Simulation summary

isolated slab with 8 metal-atom layers built from bulk P42/nmc Hf$_{0.5}$Zr$_{0.5}$O$_{2}$ in the (100) orientation, indexed on a 3.6 × 3.6 × 5.2 Å cell, Hf and Zr in alternate planes, with 3 × (O replaced by NH) on each face per 37 Å² cell | r2SCAN+rVV10 (remark: not checked against measurements; it may have no barrier to the lower form; only metastable) | mean bond length of N bound to 4 cations (inside the film): 2.17 Å | mean Bader charge of N bound to 4 cations (inside the film): -1.68 e
a free-standing (0001) film of 6 cation layers cut from wurtzite (P63mc) AlN, 2×2 cell, with 2 × (OH⁻ added on the positive face and H⁺ added on the negative face) per 33 Å² cell | r2SCAN+rVV10 (remark: not checked against measurements) | mean bond length of N bound to 4 cations (at the polarization's positive face): 1.93 Å | mean Bader charge of N bound to 4 cations (at the polarization's positive face): -2.40 e | mean bond length of NH2 bound to 2 cations (at the polarization's positive face): 2.05 Å | mean Bader charge of NH2 bound to 2 cations (at the polarization's positive face): -0.85 e | mean bond length of O bound to 3 cations (at the polarization's positive face): 1.92 Å | mean Bader charge of O bound to 3 cations (at the polarization's positive face): -1.68 e
6-cation-layer free-standing (0001) slab of hexagonal wurtzite GaN (P63mc), 2×2 cell, with 3 × (OH⁻ added on the positive face and H⁺ added on the negative face) per 35 Å² cell | r2SCAN+rVV10 (remark: not checked against measurements) | mean bond length of N bound to 4 cations (at the polarization's positive face): 1.95 Å | mean Bader charge of N bound to 4 cations (at the polarization's positive face): -1.60 e | mean bond length of OH bound to 1 cation (at the polarization's positive face): 1.84 Å | mean Bader charge of OH bound to 1 cation (at the polarization's positive face): -0.66 e | mean bond length of OH bound to 2 cations (at the polarization's positive face): 2.01 Å | mean Bader charge of OH bound to 2 cations (at the polarization's positive face): -0.63 e
a free-standing (011) film of 8 cation layers cut from polar orthorhombic (Pca21) ZrO2, polar axis c, with 1 × (O replaced by N on the positive face and H⁺ added on the negative face) per 38 Å² cell | r2SCAN+rVV10 (remark: not checked against measurements) | mean bond length of N bound to 4 cations (inside the film): 2.14 Å | mean Bader charge of N bound to 4 cations (inside the film): -1.62 e